FeI2 (space group P-3m1), atomically thin sheet, 4-layer slab
functional: r2SCAN+rVV10
work function: 5.00 eV

orthorhombic PtSi, (001)-oriented surface, slab thickness = 6.0 Å
functional: PBE
work function: 4.70 eV
experimental value: PtSi (Pnma): work function 5.4 eV (300 K)